Experiment gives unstrained SiC (21R, R3m) a band gap of 2.86 eV (4.2 K, indirect, exciton gap (exciton binding energy not added)). According to HSE06, 21R-silicon carbide ([1-100] axis strained uniaxially by +2.4%) has a calculated band gap of 2.6 eV. At the HSE06 level, hexagonal Sc3RuAl3Sn2 [P-62m, No. 189] shows a calculated band gap of 0.0 eV. According to r²SCAN, trigonal Pb5CdS5Se [P3m1, No. 156] ([0001] axis strained uniaxially by +2%) has a calculated band gap of 0.7 eV. At the DD-RSH-CAM level, Ga3AlP2As2 [Fmm2] (+3.6% shear strain between [010] and [001]) shows a calculated band gap of 1.8 eV. According to LDA, orthorhombic Cd4HgS4Te [Imm2, No. 44] (+2% (001) biaxial strain) (remark: doubtful: the gap is so narrow that the bands may be crossed or inverted) has a calculated band gap of 0.1 eV. According to DSH, rhombohedral InAlPAs [R3m, No. 160] (-0.5% (0001) biaxial strain) has a calculated band gap of 2.2 eV. In the lab, InN (P63mc) shows a band gap of 0.7 eV (wurtzite, 298 K, approximate). According to HSE06, w-indium(III) nitride has a calculated band gap of 0.7 eV. According to HSE06, CsGaSe2 [C2/c] (at 1.5 GPa) has a calculated band gap of 3.5 eV. At the r²SCAN level, monoclinic K2NaTlI4 [P2/m, No. 10] shows a calculated band gap of 3.8 eV. At the HSE06 level, trigonal HgCdSe2 [P3m1, No. 156] shows a calculated band gap of 0.5 eV. According to HSE06, tetragonal Sr2SeF2 [I4/mmm, No. 139] (keeping the Ba2SeF2 lattice) has a calculated band gap of 2.9 eV. According to HSE06, tetragonal MgMnCo2 [P4/mmm, No. 123] (-1.5% (001) biaxial strain) (remark: doubtful: it relaxed to a cell whose proportions differ from the given one's by over 8%) has a calculated band gap of 0.0 eV. According to LDA, KNaMg2Si4O10F2 [C2/m] (-4.5% uniaxial strain along [100]) has a calculated band gap of 5.2 eV. Experimentally, unstrained AlZr3 (Pm-3m) has a band gap of 0 eV (a metal, no gap). According to r2SCAN+SOC, AlZr3 [Pmm2] (on the lattice of MgZr3) has a calculated band gap of 0.0 eV. At the HSE12 level, orthorhombic Y2SSe2 [Immm, No. 71] (keeping the Sc2SSe2 lattice) shows a calculated band gap of 1.4 eV. According to HISS, tetragonal Re2CoAl3 [P4/mmm, No. 123] has a calculated band gap of 0.0 eV. At the PBEsol level, Mg2InHf3Ir6 [Immm] shows a calculated band gap of 0.0 eV. At the PBEsol+SOC level, ZrIn2Ga [I4/mmm] (at 1 GPa) shows a calculated band gap of 0.0 eV. At the HSE06 level, cubic MgZrIrIn [F-43m, No. 216] ([110] axis strained uniaxially by -3%) shows a calculated band gap of 1.0 eV. At the GW (G0W0 from PBE) level, MgPb2Se3 [P-3m1] (+2.4% biaxial strain in the (0001) plane) shows a calculated band gap of 0.7 eV. According to HSE06, Ta2W2Al [I4/mmm] has a calculated band gap of 0.0 eV. According to MS2, hexagonal Sr2Zn2GeSn [P-6m2, No. 187] has a calculated band gap of 0.0 eV. At the evGW0@r2SCAN level, Pb3PtS7Te [R3m] shows a calculated band gap of 1.3 eV. At the HSE06 level, monoclinic CsKO2Cl [Cm, No. 8] shows a calculated band gap of 0.0 eV. According to HISS+SOC, orthorhombic Rh2CdHg3 [Cmmm, No. 65] ([010] axis strained uniaxially by -3%) has a calculated band gap of 0.0 eV. At the HSE06 level, Ti6CO2 [P-31m] shows a calculated band gap of 0.0 eV. At the DD-r2SCANH level, trigonal InPbCrF6 [P3, No. 143] shows a calculated band gap of 4.1 eV. At the HISS+SOC level, ZrPt2SSe5 [P3m1] (+0.75% uniaxial strain along [0001]) (remark: doubtful) shows a calculated band gap of 0.2 eV. At the HSE06 level, trigonal CaMg2As2 [P-3m1, No. 164] shows a calculated band gap of 1.9 eV. According to SCAN, cubic AlTe (aluminum monotelluride) [Fm-3m, No. 225] ([001] axis strained uniaxially by +1.5%) has a calculated band gap of 0.0 eV. At the PBEsol level, tetragonal B4P2AsSb [P-4m2, No. 115] shows a calculated band gap of 0.6 eV. At the HSE06 level, tetragonal Sc3AgGa2 [P4/mmm, No. 123] shows a calculated band gap of 0.0 eV.